Task: estimate the MS2 result for a freestanding sheet of titanium(III) bromide (TiBr$_3$) (in-plane ε$_{xx}$ = ε$_{yy}$ = +1.5%).
Answer: ionization energy 5.58 eV

Task: estimate the DFT (PBEsol) result for a sheet of GeS (+1.6% uniaxial strain in its plane, at right angles to a shortest lattice vector, other dimensions held).
Answer: ionization energy 4.68 eV

Task: estimate the PW91 result for a freestanding sheet of Hf$_3$Se$_5$Te (in-plane ε$_{xx}$ = ε$_{yy}$ = +1.2%).
Answer: ionization energy 5.35 eV

Task: estimate the DFT (r2SCAN) result for a freestanding sheet of MoSeTe (in-plane ε$_{xx}$ = ε$_{yy}$ = +2.4%) (remark: doubtful).
Answer: ionization energy 5.66 eV

Task: estimate the PW91 result for a sheet of PbI2.
Answer: ionization energy 6.53 eV

Task: estimate the BLYP result for a sheet of PtSSe (-3% biaxial strain in its plane).
Answer: ionization energy 5.54 eV

Task: estimate the DFT (PBE) result for a freestanding sheet of GaAsP$_2$ (remark: doubtful).
Answer: ionization energy 5.52 eV

Task: estimate the DFT (PBEsol) result for a freestanding sheet of ZrPtS$_2$Se$_2$ (in the ZrSnS$_2$Se$_2$ lattice) (remark: doubtful).
Answer: ionization energy 5.78 eV

Task: estimate the PBE+D3(BJ) result for a freestanding sheet of Sb$_2$Se$_2$Te (in-plane ε$_{xx}$ = ε$_{yy}$ = +0.8%) (remark: doubtful).
Answer: ionization energy 5.41 eV

Q: What does DFT (PBEsol) give for a freestanding sheet of ordered W$_{0.5}$Mo$_{0.5}$SSe (in-plane ε$_{xx}$ = ε$_{yy}$ = +0.75%)?
A: The ionization energy is 5.53 eV.

Q: What does HSEsol give for a sheet of CrGeTe3 (+2.4% biaxial strain in its plane)?
A: The ionization energy is 5.61 eV.

Task: estimate the LAK result for a freestanding sheet of InSbSTe$_2$ (remark: doubtful).
Answer: ionization energy 5.71 eV